Computed values

Within optB88-vdW//rev-vdW-DF2, the reaction SiH2Cl2* → SiH2Cl* + Cl* on Si-terminated C54-TiSi2(111) precovered with 1.7 C6H6 per nm² (1.82 nm² cell) (remark: not checked against measurements; it may split as it lands) is found to have an energy change of the surface reaction, each species adsorbed on its own of -0.39 eV. Within RPBE//r2SCAN+rVV10, the reaction N2H4(g) + H* → N2H3* + H2(g) (exchange with a surface group; the molecule's H atom bonds to the surface group's H atom, and the rest of the molecule stays on the surface) at a surface Al atom on otherwise pristine AlN(10$\bar{1}$0) surface (1.23 nm² cell) (remark: not checked against measurements; a higher saddle may lie on the way; the barrier may be largely the molecule's release from another site; the saddle covers only a later part of the step; the saddle may be that of another motion) is found to have an E(TS) − E(adsorbed reactants) of 1.32 eV, a barrier height measured from the separated reactants of -0.55 eV and an overall barrier height including desorption, max(E$_j$ − E$_i$) over all states i and later states j of 1.32 eV. the transition state of the gas-phase ligand exchange Hf(N(CH3)2)4 + Si2H6 → HfH(N(CH3)2)3 + CH3N(CH3)SiH2SiH3 (singlet path) was studied in ωB97X-D3(BJ), where its magnitude of the imaginary wavenumber equals 57 cm-1, its Hf–Si distance for the extra bond between the two reactants equals 2.87 Å, its Mayer bond order of the additional Hf–Si bond between the two reactants equals 0.25, its Hf–H distance for the extra bond between the two reactants equals 2.60 Å, its Mayer bond order of the additional Hf–H bond between the two reactants equals 0.13 and its Hirshfeld partial charge summed over the first reactant's atoms equals 0.14 e. Within LC-ωPBE-D3(BJ)/SMD//B3LYP-D4, the aqueous oxidation of the Si-As bond of SiF3-AsH2 (a cluster model of arsenic-doped silicon) by peracetic acid (3 further explicit waters, etchant at 1 mol/L, multistep oxidation) (remark: this method missed its lab check; the change with temperature is unreliable) is found to have a log10 of the reaction rate per bond in 1/s from the Eyring equation at 80 °C with 1 M etchant of -1.2. Within optB88-vdW//rev-vdW-DF2, the reaction Pt(PF3)2* → Pt(PF3)* + PF3* on Si-terminated PtSi(011) (axes b < a < c) precovered with 10.1 Si per nm² (1.58 nm² cell) (remark: this method puts whole depositions too far uphill) is found to have an energy change of the surface reaction, each species adsorbed on its own of 0.17 eV. H_ad on Cp/Ir(111) with a Cp surface density of 1.9 nm⁻² (1.61 nm² cell) was studied in rev-vdW-DF2 (remark: this method missed its lab check on clean surfaces; the layer has a lower arrangement that the search missed; the clean surface's cell may differ in width), where its weakening of adsorption relative to the clean surface (positive if weaker) equals -0.02 eV. Within HSE06 hybrid DFT, the point defect Se$_{C}$ in diamond (C) (charge +1, spin 1/2, about Cs symmetry, nucleus: C with 3 C at 1.50 to 1.53 Å and 1 Se at 1.79 Å, 1.79 Å from the atom with the most spin) is found to have an A(¹³C) principal value (smallest in magnitude) of 55.4 MHz, a ¹³C hyperfine tensor eigenvalue with the second-largest absolute value of 56.9 MHz, a largest-magnitude principal value of the ¹³C hyperfine tensor of 92.0 MHz and a core polarisation term of the ¹³C isotropic HFCC of -12.9 MHz. Within BEEF-vdW on rescaled rev-vdW-DF2 geometries, Zr_W in WSi$_2$(112) (tetragonal, Si-terminated, site depth 3.1 Å) (remark: the same calculation in rev-vdW-DF2 missed its lab check on pure metals) is found to have a reaction energy ΔE for host + Zr(s) → Zr-substituted host + W(s) of 0.06 eV and a segregation energy ΔE$_{seg}$ referenced to a like site 5.1 Å beneath the surface (negative values favour this site) of -0.35 eV. Within optB88-vdW//rev-vdW-DF2, the reaction 1/2 [ScBr3]2(g) + 5/2 SiH3CH3(g) → ScSi(s) + 3/2 SiBr2(g) + 5/2 H2(g) + 5/2 CH4(g) (remark: this method missed its lab check, putting depositions too far uphill) is found to have a reaction energy (electronic) of 2.74 eV, a Gibbs reaction energy at 200 °C, all gases at 1 bar each of 0.80 eV, a Gibbs reaction energy at 300 °C, all gases at 1 bar each of 0.41 eV and a Gibbs reaction energy at 400 °C, all gases at 1 bar each of 0.02 eV. Within r2SCAN ΔSCF on r2SCAN+rVV10 geometries, an F atom (bonded to W; one of 6 alike) of intact adsorbed WF6 on MgO with a hydroxylated (111) face carrying bridging OH at an areal density of 13.1 nm⁻² (coverage 1.09 per nm²) (remark: not checked against measurements; at best metastable, as a reacted form is lower; a bond of the surface opens; less sure, as electrons probably drifted into a level that the hole pulls down) is found to have a F 1s core-electron binding energy shift (ΔCEBE) relative to F bound to W in an isolated WF$_6$ molecule of -6.15 eV and a final-state component ΔE$_{final}$ of the F 1s shift from F bonded to W in WF$_6$ gas of -1.19 eV. Within ωB97M-V//ωB97X-D3(BJ), the gas-phase dissociation Ni(allyl)(hfac)⁻ → Ni(allyl) + hfac⁻ (hfac: hexafluoroacetylacetonato) (remark: not checked against measurements) is found to have a ΔE$_{diss}$(0 K) of 2.20 eV. The band of the antisymmetric Al-O stretch of O bonded to three Al and Hf (mixed with the Al-O stretch of O bonded to three Al and Hf; Hf-O stretch of O bonded to three Al and Hf; the lower in wavenumber of 2 such; one mode per cell) at the reacting site before the step HfCl3* → HfCl2* + Cl* (earlier: HfCl4 dissociates at its bond to Cl) on adsorbate-free (0001) surface of the α polymorph of Al$_2$O$_3$ (1.4 nm² cell) was studied in DFT (PBEsol) (remark: such values missed their lab check in r2SCAN+rVV10; other bonds also changed, which the equation doesn't show), where its wave number (harmonic) equals 744 cm-1. Within DFT (PBEsol), Al–Ti co-doped polar o-phase Hf$_{0.5}$Zr$_{0.5}$O$_2$ (Pca2_1) with Al on 6.25% and Ti on 3.12% of cation sites, compensated by vacancies on 1.56% of O sites (stress-free, one quasi-random Zr15Hf14Al2TiO63 cell) (remark: not checked against measurements) is found to have a cell parameter a of 5.233 Å, a unit-cell edge b of 5.002 Å and a c of 5.042 Å. polar orthorhombic (Pca21) Hf0.5Zr0.5O2 with Ti on 12.5% of the cation sites ((001) film at -2% biaxial strain, one quasi-random Hf14Zr14Ti4O64 cell, lowest unconstrained path found for polarization reversal in 32 formula units) was studied in HSE06 on r2SCAN+rVV10 geometries, where its calculated band gap E$_g$ (at the transition state) equals 4.66 eV. Within HSE06 ΔSCF on r2SCAN+rVV10 geometries, an O atom (in a molecule with no bond to the surface; bonded to C and Sb; accepting an H bond from O; one of 3 alike) of intact adsorbed Sb(OEt)3 on silanol-terminated SiO$_2$ (α-cristobalite, (101) face) with 4.9 single ≡Si–OH sites per nm² (coverage 0.61 per nm²) (remark: not checked against measurements; less sure, as electrons probably drifted into a level that the hole pulls down) is found to have a core-level O 1s binding-energy shift (relative to O bonded to C and Sb in gaseous Sb(OEt)3) of 0.12 eV. Within HSE06-D3(BJ)//r2SCAN+rVV10, the reaction O-H* + HfCp(NMe2)3 → O-Hf(C5H5)(NMe2)2* + HNMe2 (first ligand exchange) on hydroxylated hexagonal La2O3(0001), with 10.0 OH per nm² (1.20 nm² cell) is found to have a vacuum-aligned lowest empty level of the slab after reaction and purge of any gaseous product of -0.86 eV.